First-principles data

compound & symmetry & system & theory & remark & result \\
\hline
La3Cu4Ge4 & Immm & - & r²SCAN+rVV10 & - & energy of formation -0.6 eV per atom \\
GdIr₃B₂(0001) surface & P6/mmm & slab: large & RPBE & relaxed again to a c axis 7% longer than its try's & adsorption energy of H by RPBE -0.827 eV \\